Mn₃AlAs₃ (P4₂/mnm, No. 136) by r²SCAN+rVV10 => maximum atomic magnetic moment μ_max 3.93 Bohr magnetons, μ0M 0.00 T, E(lowest non-FM order) − E(FM) -387.9 meV per magnetic atom